Task: estimate the HISS result for the (10-10) face of MnCoGe [No. 194] (t_film = 13.9 Å).
Answer: calculated band gap 0.00 eV

Task: estimate the vdW-DF-cx result for SrLiTeF [No. 129].
Answer: calculated band gap 2.80 eV

Q: What does PBEsol give for the (100) surface of MnNi4Ge [C2/m] (7.5 Å film)?
A: The calculated band gap is 0.00 eV.

Task: estimate the r2SCAN result for ordered Si0.375Ge0.625 [No. 38].
Answer: calculated band gap 0.00 eV

Q: What does HSE06 give for the (001) face of K2CdSnS4 [No. 121] (t_film = 10.1 Å)?
A: The calculated band gap is 0.95 eV.
Experimentally, bulk K2CdSnS4 (monoclinic) has a band gap of 2.2 eV.

Q: What does HSE06 give for the (11-20) surface of Sc2HfIr2 [P-3m1] (4.5 Å film)?
A: The calculated band gap is 0.00 eV.

Task: estimate the HSE06 result for the (010) face of Ba2N2F [No. 15] (t_film = 6.2 Å).
Answer: calculated band gap 0.00 eV

Task: estimate the HSE06@PBE result for the (010) face of BiSeI [No. 62] (t_film = 6.3 Å).
Answer: calculated band gap 2.12 eV
Measurements on bulk BiSeI (Pnma) find an optical gap of 1.28 eV (optical absorption).

Task: estimate the HSE06 result for the (010) face of TaRhGe [No. 62] (t_film = 7.7 Å).
Answer: calculated band gap 0.00 eV

Task: estimate the HSE06 result for the (010) face of CdZn3S2Se2 [No. 8] (t_film = 5.9 Å).
Answer: calculated band gap 2.96 eV

Task: estimate the HSE06 result for MgHf3N [No. 166].
Answer: calculated band gap 0.00 eV

Task: estimate the sX-LDA result for HfZrIr6B [No. 216].
Answer: calculated band gap 0.00 eV

Task: estimate the HSE06 result for the (110) face of NiCu4 [No. 87] (t_film = 4.0 Å).
Answer: calculated band gap 0.00 eV
Experimentally, bulk Cu0.8Ni0.2 (alloy) has a band gap of 0 eV (metallic, no gap).

Task: estimate the HSE06 result for Ca2SnSiO6 [No. 12].
Answer: calculated band gap 4.81 eV

Task: estimate the HSE06 result for the (10-11) face of RaAs2O6 [No. 162] (t_film = 13.9 Å).
Answer: calculated band gap 4.89 eV

Q: What does HSE06 give for AgCuCdSnSe4 [No. 5]?
A: The calculated band gap is 0.61 eV.